Computed values

Cl⁻ + SiBr$_{2}$I dissociation channel of isolated SiClBr$_{2}$I⁻ | ωB97M-V//ωB97X-D3(BJ) (remark: not checked against measurements) | energy change on dissociation at 0 K 2.30 eV